Simulation summary

According to r²SCAN-D4/SMD//B3LYP-D4, the H$_{2}$O$_{2}$-induced oxidation in water of the Si–Ge linkage in a Si(OH)$_{3}$–Ge(GeH$_{3}$)$_{3}$ cluster representing SiGe (3 further explicit waters, etchant at 1 mol/L, multistep oxidation) (remark: this method missed its lab check; in ωB97M-V/SMD it lies below a neighboring minimum, so is no barrier from that side) has a ΔG$_{TS1}$ referenced to the separate reactants (Si–O bond making and H transfer, T = 25 °C) of 52.7 kJ/mol.
At the PBE0-D3(BJ)/SMD//B3LYP-D4 level, aqueous-phase Si–Br bond breaking by F⁻ attack on a Si(SiH$_{3}$)$_{3}$–Br cluster representing silicon after halogen etching (4 further explicit waters, etchant at 1 mol/L, associative path) (remark: this method missed its lab check; no saddle was found, so a constrained structure stands in for it) shows a Gibbs energy of activation Δ‡G for TS1 measured from the isolated reactants (formation of the Si-F bond, 25 °C) of 31.9 kJ/mol and a ΔG of TS2 vs. separated reactants (Si–Br cleavage, 25 °C) of -27.9 kJ/mol.
According to r²SCAN-D4/SMD//B3LYP-D4, Si–O bond hydrolysis of Si(OH)$_{3}$-OH in water (2 further explicit waters, in pure water, associative path) (remark: this method missed its lab check; in ωB97M-V/SMD it lies below a neighboring minimum, so is no barrier from that side) has a G$_{rel}$ of the 1st TS (Si–O formation with 2-fold H transfer, 25 °C, separated reactants as reference) of 77.8 kJ/mol and a ΔG‡ of TS2 (Si–O scission with 2 H transfers, 25 °C) measured from the separated reactants of 78.4 kJ/mol.
At the ωB97M-V/C-PCM//B3LYP-D4 level, Ge-N bond breaking by aqueous HCl etchant on surface-oxidized Ge nitride (surface cluster model GeF$_{3}$-NH$_{2}$) (3 further explicit waters, etchant at 1 mol/L, its parts already together, associative path) (remark: this method missed its lab check; no saddle was found, so a constrained structure stands in for it) shows a Gibbs energy of activation Δ‡G for TS1 measured from the isolated reactants (formation of the Ge-Cl bond, 25 °C) of 33.4 kJ/mol.
According to ωB97M-V/C-PCM//B3LYP-D4, the Si–H bond of the cluster SiH$_{2}$(NH$_{2}$)–H (hydrogen-rich nitride/polysilazane model) oxidized by aqueous H$_{2}$O$_{2}$ (3 further explicit waters, etchant at 1 mol/L, multistep oxidation) (remark: this method missed its lab check; no saddle was found, so a constrained structure stands in for it) has a Gibbs energy of activation Δ‡G for TS1 measured from the isolated reactants (formation of the Si-O bond, 25 °C) of 76.2 kJ/mol.